Simulation summary

r2SCAN+rVV10 run on amorphous Bi58Hf24Ta18 oxide (remark: a learned potential made the glass; this method failed its lab check; its conductivities tend to be low) finished: κAF at room temperature = 0.597 W m⁻¹ K⁻¹, Dth at room temperature = 0.276 mm²/s
r2SCAN+rVV10 run on amorphous As13Sb10Te53Se24 (remark: a learned potential made the glass; this method failed its lab check; its conductivities tend to be low) finished: κAF at room temperature = 0.142 W m⁻¹ K⁻¹, Dth at room temperature = 0.117 mm²/s
r2SCAN+rVV10 run on glassy Si:H (82 at.% Si and 18 at.% H, mass density 2.341 g cm⁻³) (remark: a learned potential made the glass; this method failed its lab check; its conductivities tend to be low) finished: κAF at room temperature = 0.647 W m⁻¹ K⁻¹, Dth at room temperature = 0.357 mm²/s
r2SCAN+rVV10 run on glassy arsenic-tellurium-selenium (5 at.% As, 28 at.% Te and 67 at.% Se) (remark: a learned potential made the glass; this method failed its lab check; its conductivities tend to be low) finished: κAF at room temperature = 0.135 W m⁻¹ K⁻¹, Dth at room temperature = 0.108 mm²/s
r2SCAN+rVV10 run on glassy Si36.1La4.5O20.8N38.7 (remark: a learned potential made the glass; this method failed its lab check; its conductivities tend to be low) finished: κAF at room temperature = 1.00 W m⁻¹ K⁻¹, Dth at room temperature = 0.516 mm²/s
r2SCAN+rVV10 run on glassy Hf17.7Si8.3Y6.6La2.1O65.2 (remark: a learned potential made the glass; this method failed its lab check; its conductivities tend to be low) finished: κAF at room temperature = 0.729 W m⁻¹ K⁻¹, Dth at room temperature = 0.312 mm²/s
r2SCAN+rVV10 run on glassy Si17.5P10.5K7O64.9 (remark: a learned potential made the glass; this method failed its lab check; its conductivities tend to be low) finished: κAF at room temperature = 0.612 W m⁻¹ K⁻¹, Dth at room temperature = 0.353 mm²/s
r2SCAN+rVV10 run on amorphous Si72Zr23P5 oxide (remark: a learned potential made the glass; this method failed its lab check; its conductivities tend to be low) finished: κAF at room temperature = 0.759 W m⁻¹ K⁻¹, Dth at room temperature = 0.433 mm²/s